- rhombohedral Mg₂Sc₃CrS₈ in R-3m, No. 166, at 600 kelvin: r2SCAN meta-GGA median free path ℓ of the phonons that carry heat 57 nm, median group velocity vg of the heat carriers 3.3 km/s, median τph (heat carriers) 14 ps
- cubic yttrium oxide in Ia-3, No. 206: r2SCAN meta-GGA Y RMS displacement per axis at 0 K 0.034 Å, O RMS displacement per axis at 0 K 0.054 Å
- ferrobustamite (Ca₅FeSi₆O₁₈): r2SCAN+U and HSE06 wavenumber of the highest-lying longitudinal polar phonon 1134 cm-1
- Ag2SnTe2Se in Cmc21, electrons: HSE06 with spin–orbit coupling thermoelectric power (TEP) at 600 K with doping of 1e+18 per cubic centimetre -262 μV K⁻¹, thermoelectric power (TEP) at 600 K with doping of 1e+19 per cubic centimetre -121 μV K⁻¹, thermoelectric power (TEP) at 600 K with doping of 1e+20 per cubic centimetre -79 μV K⁻¹
- SrRuTeO6 in P312: r2SCAN and HSE06 frequency of the strongest IR mode 397 cm-1, integrated molar absorption coefficient of the strongest IR band 2629 km/mol, total IR intensity 5451 km/mol, wavenumber of the highest-lying longitudinal polar phonon 706 cm-1
- rhombohedral MgHgSe₂ in R3m, No. 160: r2SCAN+rVV10 Mg RMS displacement per axis at 298 K 0.142 Å, Hg RMS displacement per axis at 298 K 0.204 Å, Se RMS displacement per axis at 298 K 0.145 Å
- orthorhombic YMgScSe₄ in Imma, No. 74, at 600 kelvin: r2SCAN+rVV10 intragrain lattice thermal conductivity along a for a grain size of 100 nm 1.8 W/m-K, lattice contribution to the thermal conductivity along b within one grain of size 100 nm 1.9 W/m-K, c-axis κph within one 100 nm crystallite 1.7 W/m-K
- monoclinic SrMoF₇ in P2₁, No. 4: r2SCAN+U atomic volume 12.9 A^3/atom
- MgZn3S4 in Pm, at 600 K: r2SCAN meta-GGA median free path ℓ of the phonons that carry heat 100 nm, median group velocity vg of the heat carriers 2.6 km/s, median τph (heat carriers) 35 ps
- Ruddlesden-Popper bilayer calcium ruthenate: PBEsol+U (remark: signs depend on the cell's orientation) piezoelectric matrix element e14 (stress-charge form) 0.00 C m⁻², piezoelectric matrix element e16 (stress-charge form) -0.20 C m⁻², piezoelectric matrix element e21 (stress-charge form) 0.06 C m⁻², piezoelectric matrix element e22 (stress-charge form) -0.40 C m⁻², piezoelectric matrix element e23 (stress-charge form) 0.17 C m⁻², piezoelectric matrix element e25 (stress-charge form) -0.08 C m⁻²
- hexagonal Sr₃CoN₃ in P6₃/m, No. 176: r2SCAN+U and HSE06 electronic contribution to the dielectric constant 6.25, ε_ionic 7.56, refractive index (RI) 2.50, double refraction 0.529, reflectance in the transparent region below the gap 0.184, electronic polarizability 20.2 Å³ per formula unit
- Ba2SrFe2O6 in I4/mmm: r2SCAN+U vibrational Helmholtz free energy at 50 K 51 meV per atom, vibrational Helmholtz free energy at 100 K 49 meV per atom, vibrational Helmholtz free energy at 200 K 37 meV per atom, vibrational Helmholtz free energy at 298 K 16 meV per atom, vibrational Helmholtz free energy at 600 K -86 meV per atom, vibrational Helmholtz free energy at 1000 K -280 meV per atom